First-principles data

a single gas-phase pair of neutral Ca and Ru atoms (lowest electronic state found, relative to the separate atoms) was studied in scalar-relativistic PBE0 (remark: not checked against measurements), where its V(r = 2 Å) equals -0.705 eV.
Within scalar-relativistic MP2, a single gas-phase pair of neutral Ir and Pt atoms (lowest electronic state found, relative to the separate atoms) (remark: not checked against measurements; lacks spin-orbit coupling, which matters here; less sure, as one determinant describes the pair poorly) is found to have a V(r = 2 Å) of -2.494 eV and a V(r = 2.2 Å) of -3.097 eV.
Within scalar-relativistic ωB97M-V, an isolated pair of neutral Y and Sb atoms (lowest electronic state found, relative to the separate atoms) (remark: not checked against measurements) is found to have a V(r = 1.3 Å) of 77.03 eV, a V(r = 1.4 Å) of 52.89 eV, a V(r = 1.5 Å) of 36.21 eV, a V(r = 1.6 Å) of 24.47 eV, a V(r = 1.8 Å) of 10.81 eV and a V(r = 2 Å) of 3.660 eV.
a single gas-phase pair of neutral Ca and I atoms (lowest electronic state found, relative to the separate atoms) was studied in scalar-relativistic LDA (remark: not checked against measurements), where its V(r = 2 Å) equals 1.681 eV, its V(r = 2.2 Å) equals -1.501 eV and its V(r = 2.4 Å) equals -3.005 eV.
a single gas-phase pair of neutral Sr and Hg atoms (lowest electronic state found, relative to the separate atoms) was studied in scalar-relativistic r²SCAN (remark: not checked against measurements), where its V(r = 1.4 Å) equals 50.99 eV, its V(r = 1.5 Å) equals 35.25 eV, its V(r = 1.6 Å) equals 24.74 eV, its V(r = 1.8 Å) equals 12.77 eV, its V(r = 2 Å) equals 6.704 eV and its V(r = 2.2 Å) equals 3.586 eV.
Within scalar-relativistic ωB97M-V, a single gas-phase pair of neutral Ne and Zn atoms (lowest electronic state found, relative to the separate atoms) (remark: not checked against measurements) is found to have a V(r = 0.15 Å) of 10106.8 eV, a V(r = 0.2 Å) of 5765.6 eV, a V(r = 0.25 Å) of 3662.4 eV, a V(r = 0.3 Å) of 2440.7 eV, a V(r = 0.35 Å) of 1640.8 eV and a V(r = 0.4 Å) of 1134.1 eV.
Within scalar-relativistic LDA, a single gas-phase pair of neutral H and Cu atoms (lowest electronic state found, relative to the separate atoms) (remark: not checked against measurements) is found to have a V(r = 0.05 Å) of 5742.5 eV, a V(r = 0.07 Å) of 3616.5 eV, a V(r = 0.1 Å) of 2130.2 eV, a V(r = 0.125 Å) of 1496.1 eV, a V(r = 0.15 Å) of 1101.5 eV and a V(r = 0.2 Å) of 644.6 eV.
Within scalar-relativistic MP2, a single gas-phase pair of neutral Al and Rh atoms (lowest electronic state found, relative to the separate atoms) (remark: not checked against measurements) is found to have a V(r = 0.2 Å) of 10611.5 eV, a V(r = 0.25 Å) of 6502.7 eV, a V(r = 0.3 Å) of 4262.6 eV, a V(r = 0.35 Å) of 2961.3 eV, a V(r = 0.4 Å) of 2123.4 eV and a V(r = 0.45 Å) of 1524.0 eV.
Within scalar-relativistic MP2, a single gas-phase pair of neutral H and Au atoms (lowest electronic state found, relative to the separate atoms) (remark: not checked against measurements) is found to have a V(r = 0.7 Å) of 38.43 eV, a V(r = 0.8 Å) of 20.47 eV, a V(r = 0.9 Å) of 10.11 eV, a V(r = 1 Å) of 4.032 eV, a V(r = 1.1 Å) of 0.473 eV and a V(r = 1.2 Å) of -1.545 eV.
Within scalar-relativistic ωB97M-V, an isolated pair of neutral Ar and Sn atoms (lowest electronic state found, relative to the separate atoms) (remark: not checked against measurements) is found to have a V(r = 0.6 Å) of 960.5 eV, a V(r = 0.7 Å) of 569.6 eV, a V(r = 0.8 Å) of 349.3 eV, a V(r = 0.9 Å) of 225.2 eV, a V(r = 1 Å) of 151.2 eV and a V(r = 1.1 Å) of 103.9 eV.
an isolated pair of neutral Mg and Ar atoms (lowest electronic state found, relative to the separate atoms) was studied in scalar-relativistic CCSD(T) (remark: not checked against measurements), where its V(r = 0.125 Å) equals 10900.7 eV, its V(r = 0.15 Å) equals 7988.7 eV, its V(r = 0.2 Å) equals 4642.6 eV, its V(r = 0.25 Å) equals 2918.6 eV, its V(r = 0.3 Å) equals 1967.1 eV and its V(r = 0.35 Å) equals 1408.4 eV.
Within scalar-relativistic PBE0, an isolated pair of neutral Kr and Re atoms (lowest electronic state found, relative to the separate atoms) (remark: not checked against measurements) is found to have a V(r = 0.35 Å) of 9184.6 eV, a V(r = 0.4 Å) of 6298.3 eV, a V(r = 0.45 Å) of 4446.1 eV, a V(r = 0.5 Å) of 3175.4 eV, a V(r = 0.6 Å) of 1664.3 eV and a V(r = 0.7 Å) of 941.5 eV.